Computed values

- KNa2ZnH5 [Immm], -0.5% biaxial strain in the (001) plane: r2SCAN meta-GGA volume 12.8 Å³/atom
- MnTiF6 [P-1]: DFT (PBEsol) volume 14.5 Å³/atom
- Sn2Si2CGe3 [Cm]: HISS volume 21.0 Å³/atom
- cubic Eu2 Fe1 H6 [Fm-3m, no. 225], -1% biaxial strain parallel to (001): HSE06 hybrid DFT volume 10.8 Å³/atom
- cubic Al1 Pt1 Ru1 Ti1 [F-43m, no. 216]: DFT-LDA volume 13.9 Å³/atom
- orthorhombic ordered BaSn0.5Ge0.5 [Amm2, no. 38], +2.25% biaxial strain parallel to (001): MACE-MPA-0 (machine-learned potential) volume 37.8 Å³/atom
- tetragonal Ag1 Cu1 Sb1 [P4/nmm, no. 129]: vdW-DF-cx volume 18.7 Å³/atom
- MgZn2O3 [I-4m2], -0.75% biaxial strain in the (110) plane: rigid-ion Morse (force field) volume 11.8 Å³/atom